Formula & Space group & System & Method & Remark & Result \\
\hline
C54-Si2Ti & - & +2% biaxial (010) strain at constant perpendicular cell length & MS2 & - & density of states within about 0.2 eV of the Fermi energy 0.368 states/eV per atom \\
IrMgSc2 & Fm-3m & - & HSE06 & - & density of states within about 0.2 eV of the Fermi energy 0.700 states/eV per atom; avg. Fermi velocity vF 3.257 10⁵ m/s \\
MgTiZn2 & Fm-3m & - & LDA & - & density of states within about 0.2 eV of the Fermi energy 0.496 states/eV per atom; avg. Fermi velocity vF 3.535 10⁵ m/s \\
Hf2S2Se4Ta & P3m1 & - & LDA & - & density of states within about 0.2 eV of the Fermi energy 0.315 states/eV per atom \\
Mo2Si & I4/mcm & +5.4% shear strain between [100] and [001] & LDA & - & density of states within about 0.2 eV of the Fermi energy 0.813 states/eV per atom; total energy per atom referenced to zero strain 19.13 meV atom⁻¹; shear stress 8.022 GPa \\
MnNi4Pt & Cmmm & ε_[100] = -1.5%, uniaxial & r2SCAN & - & density of states within about 0.2 eV of the Fermi energy 0.714 states/eV per atom; spin polarization ratio near the Fermi energy -49.85 %; max. atomic spin moment ms 3.781 μ_B; total energy per atom referenced to zero strain 1.355 meV atom⁻¹; uniaxial stress (+ tensile, − compressive) -2.406 GPa \\
Rh3SrZn2 & P6/mmm & - & rMS-RPBEl & - & density of states within about 0.2 eV of the Fermi energy 1.033 states/eV per atom \\
AlCo4GeIn2 & Pmmm & +4.5% (001) biaxial strain & r²SCAN+rVV10 & - & density of states within about 0.2 eV of the Fermi energy 0.485 states/eV per atom; spin polarization ratio near the Fermi energy -12.87 %; max. atomic spin moment ms 1.007 μ_B; total energy per atom referenced to zero strain 41.49 meV atom⁻¹; mean in-plane stress σ∥ (positive = tensile) 9.955 GPa \\
AlPdRh2 & P4/mmm & - & optB88-vdW & - & density of states within about 0.2 eV of the Fermi energy 0.767 states/eV per atom; avg. Fermi velocity vF 4.282 10⁵ m/s \\
AlAs2Bi3Ga4 & Imm2 & lattice fixed to that of Ga4AlAs2Sb3 & HSE06 & - & density of states within about 0.2 eV of the Fermi energy 0.007 states/eV per atom \\
WMo2 & P4/nmm & - & HSE06 & doubtful & density of states within about 0.2 eV of the Fermi energy 0.448 states/eV per atom \\
Au7Rh & Fm-3m & on the lattice of Ir7Rh & OFR2 & - & density of states within about 0.2 eV of the Fermi energy 0.441 states/eV per atom \\
Al3PtTi2 & R-3m & - & HSE06 & - & density of states within about 0.2 eV of the Fermi energy 0.572 states/eV per atom; Hill shear modulus 103.1 GPa; aggregate Young's modulus Y (VRH) 252.2 GPa; elastic constant C11 269.6 GPa; elastic constant C12 69.79 GPa; elastic constant C13 91.75 GPa \\
CoPtSi4 & P4/mmm & - & BLYP & - & density of states within about 0.2 eV of the Fermi energy 0.246 states/eV per atom \\
AgCuN2O2Pb2 & Pm & - & HSE06 & doubtful: it relaxed to a cell whose proportions differ from the given one's by over 8% & density of states within about 0.2 eV of the Fermi energy 0.045 states/eV per atom \\
ordered ScP0.25As0.75 & Cmmm & ε_[010] = +3%, uniaxial & HSE06 & - & density of states within about 0.2 eV of the Fermi energy 0.078 states/eV per atom; total energy per atom referenced to zero strain 9.773 meV atom⁻¹; uniaxial stress (+ tensile, − compressive) 4.967 GPa \\
MnNb4 & I4/m & +3% biaxial (001) strain at constant perpendicular cell length & r²SCAN+rVV10 & - & density of states within about 0.2 eV of the Fermi energy 0.912 states/eV per atom; total energy per atom referenced to zero strain 36.62 meV atom⁻¹; mean in-plane stress σ∥ (positive = tensile) 11.12 GPa \\
YHfCu2 & P4/mmm & - & LDA & - & density of states within about 0.2 eV of the Fermi energy 1.161 states/eV per atom; avg. Fermi velocity vF 2.510 10⁵ m/s \\
B11 TiAg & P4/nmm & +2.4% shear strain between [100] and [001] & OFR2 & - & density of states within about 0.2 eV of the Fermi energy 0.423 states/eV per atom; avg. Fermi velocity vF 4.200 10⁵ m/s; total energy per atom referenced to zero strain 2.065 meV atom⁻¹; shear stress 1.621 GPa \\
Pt5InAl4 & P4/mmm & - & PBEsol & - & density of states within about 0.2 eV of the Fermi energy 0.301 states/eV per atom \\
CMgTa2 & R3m & - & HSEsol & - & density of states within about 0.2 eV of the Fermi energy 0.266 states/eV per atom; avg. Fermi velocity vF 3.994 10⁵ m/s \\
Al3Ru & Pmmn & - & vdW-DF-C09 & - & density of states within about 0.2 eV of the Fermi energy 0.618 states/eV per atom \\
C5Mo2TaW2 & P3m1 & - & HSE06 & - & density of states within about 0.2 eV of the Fermi energy 0.213 states/eV per atom \\
As2GeZn & R3m & - & HSE06 & - & density of states within about 0.2 eV of the Fermi energy 0.063 states/eV per atom \\